Calculated properties

* Cl6CsPtRb (F-43m, no. 216), (1 1 0) surface plane, film thickness 14.7 Å: PBE surface energy γ 0.09 J/m^2
* Ru2Si3WZr3 (Amm2, no. 38), (0 1 0) surface plane, film thickness 17.7 Å: r2SCAN (remark: doubtful: it includes the strain energy of another functional's geometry) surface energy γ 2.62 J/m^2
* zinc-blende cadmium(II) telluride, (1 1 0) surface plane, film thickness 14.0 Å: PBE surface energy γ 0.20 J/m^2
* Fe2MnNi3 (Pmmm, no. 47), (1 1 0) surface plane, film thickness 4.0 Å: PBEsol surface energy γ 2.39 J/m^2
* hexagonal close-packed technetium, (0001) surface plane, film thickness 8.8 Å: PBE surface energy γ 2.17 J/m^2
* In2PtSr (Cmcm, no. 63), (0 0 1) surface plane, film thickness 3.9 Å: WC (remark: doubtful: it includes the strain energy of another functional's geometry) surface energy γ 1.11 J/m^2
* hexagonal La2O3 (P-3m1), (0001) surface, 6.0 Å film: PBEsol surface energy γ 0.77 J/m^2
* silver(I) sulfide (Cmcm, no. 63), (1 0 0) surface plane, film thickness 9.3 Å: PET-MAD-S 1.6 (machine-learned potential) surface energy γ 0.32 J/m^2
* C2HfTi (P4/mmm, no. 123), (1 1 0) surface plane, film thickness 8.9 Å: r2SCAN (remark: doubtful: it includes the strain energy of another functional's geometry) surface energy γ 1.74 J/m^2
* AlAs2Ga3P2 (Cm, no. 8), (0 1 0) surface plane, film thickness 9.8 Å: PBEsol surface energy γ 0.81 J/m^2
* InN3Sc2 (P-3m1, no. 164), (10-10) surface plane, film thickness 11.3 Å: r2SCAN (remark: doubtful: it includes the strain energy of another functional's geometry) surface energy γ 3.02 J/m^2
* CN2Nb2Ta (Immm, no. 71), (0 0 1) surface plane, film thickness 18.9 Å: rev-vdW-DF2 (remark: doubtful: it includes the strain energy of another functional's geometry) surface energy γ 2.10 J/m^2
* Au (Im-3m), (001) surface, 11.6 Å film: PET-MAD-S 1.6 (machine-learned potential) surface energy γ 1.22 J/m^2 [experimental value: Au (Fm-3m): mean surface energy 1.41 J/m² (near melting point)]
* hexagonal close-packed aluminium, (0001) surface plane, film thickness 7.0 Å: WC surface energy γ 0.83 J/m^2 [experimental value: Al (Fm-3m): mean surface energy 0.98 J/m² (solid-vapor surface)]
* AgTeTl (Pnma, no. 62), (0 1 0) surface plane, film thickness 9.9 Å: SevenNet-0 (machine-learned potential) (remark: doubtful: the cells may differ in a second way, such as a distortion that only some of them made, so their differences needn't come from the stated change) surface energy γ 0.21 J/m^2
* rock-salt sodium hydride, (0 0 1) surface plane, film thickness 16.8 Å: PET-MAD-S 1.6 (machine-learned potential) surface energy γ 0.28 J/m^2